Computed values

rhombohedral Y$_{2}$B (R$\bar{3}$m) was studied in PBEsol+SOC, where its electronic density of states near the Fermi level (within about 0.2 eV) equals 1.764 states/eV per atom.

tetragonal ruthenium tetroxide (RuO$_{4}$) (I$\bar{4}$2m) (under 1.5 GPa) was studied in vdW-DF-C09 (remark: without LO-TO splitting), where its highest Γ-point phonon frequency equals 957 cm^-1.

tetragonal Al$_{2}$InLaN$_{4}$ (I$\bar{4}$) was studied in GGA-PBEsol (remark: without LO-TO splitting), where its highest Γ-point phonon frequency equals 677 cm^-1.

Heusler HfCu2Al (Fm-3m) was studied in r2SCAN meta-GGA, where its ρ(300 K) equals 12.9 μΩ·cm.

tetragonal GaIrMg (I4mm) was studied in r2SCAN meta-GGA, where its lowest ω$_{opt}$(Γ) (< 0 if imaginary) equals 168.2 cm^-1.

PNO (P32) was studied in RS-DDH, where its calculated band gap E$_{g}$ equals 8.40 eV.

Within optB88-vdW, trigonal ordered Hf$_{0.5}$Zr$_{0.5}$SeTe (P$\bar{3}$m1) (-0.5% equibiaxial strain in (0001)) is found to have a cell volume per atom of 28.4 Å3/atom.

CuAl2-type diiron boride was studied in r2SCAN meta-GGA, where its a-axis length equals 5.088 angstrom, its c-axis lattice parameter equals 4.237 angstrom, its ρ equals 7.417 g/cc, its mean NN distance equals 2.153 angstrom and its mean interatomic distance between iron and its 15 nearest neighbouring atoms equals 2.503 angstrom. When Fe2B (I4/mcm) is measured, a = 5.078, c = 4.249 Å (tetragonal) and the density is 7.3 g/cm³ (298 K).

NaPbSb (P4/nmm) was studied in PET-OMat-S (machine-learned potential), where its C$_{44}$ equals 1.47 GPa and its Voigt-Reuss-Hill Poisson ratio ν$_{VRH}$ equals 0.440.

Within RPA@r2SCAN, tetragonal aluminum phosphide (AlP) (P4$_{2}$/mnm) is found to have an energy difference ΔE with respect to the zincblende phase of 82.50 meV/atom.

Within GGA-PBEsol, SnGe (F-43m) (at 1.5 GPa) is found to have a cell volume per atom of 27.8 Å3/atom.

Within HSE06 hybrid DFT, Ag2BiGaO4 (P-3m1) is found to have a lowest ω$_{opt}$(Γ) (< 0 if imaginary) of 23.51 cm^-1.

Within DFT-LDA, InGaSe3 (P21/m) is found to have an E$_{form}$ of -0.45 eV per atom.

monoclinic SrClBr (P2$_{1}$/m) was studied in optB88-vdW, where its cell volume per atom equals 32.4 Å3/atom.

Within TASK, rhombohedral Al$_{2}$MgTe$_{4}$ (R$\bar{3}$m) is found to have an electron band mass of 0.34 m_e.

tetragonal AlZn$_{2}$MgCa (I$\bar{4}$m2) was studied in r2SCAN meta-GGA, where its cell volume per atom equals 20.6 Å3/atom.

cubic YMg$_{2}$Sr (Fm$\bar{3}$m) was studied in GGA-PBEsol (remark: doubtful: two programs disagree under PBEsol), where its dimensionless electron–phonon coupling λ$_{el}$-ph equals 0.464.

PbB2ZrS3O3 (P1) was studied in GGA-PBEsol, where its electron band mass equals 1.06 m_e.

monoclinic V$_{3}$Ba$_{2}$O$_{9}$ (P2$_{1}$) (-0.5% equibiaxial strain in (001)) was studied in HSE12, where its calculated band gap E$_{g}$ equals 3.65 eV.

monoclinic SnIn$_{2}$HgI$_{4}$ (C2/m) was studied in r2SCAN+SOC, where its E$_{form}$ equals -0.56 eV per atom.

Within HISS+SOC, cubic SnPd$_{2}$Hf (Fm$\bar{3}$m) (cell parameters taken from LiPd$_{2}$Sn) is found to have a lowest ω$_{opt}$(Γ) (< 0 if imaginary) of 141.8 cm^-1.

rhombohedral ordered Rb$_{0.5}$Cs$_{0.5}$Br (R$\bar{3}$m) was studied in G0W0+BSE, where its ground-state direct-exciton binding energy equals 1.025 eV, its spectral position of the lowest-energy bright exciton equals 5.998 eV and its refractive index at 589 nm including excitonic effects equals 1.641.

Within rev-vdW-DF2, monoclinic PtSnZrS$_{4}$Se$_{2}$ (Cm) is found to have an incompressibility of 33 GPa.

Within r2SCAN+D3(BJ), HgTeS2 (C2/m) is found to have a max. Γ phonon freq. (computed cell) of 351.5 cm^-1.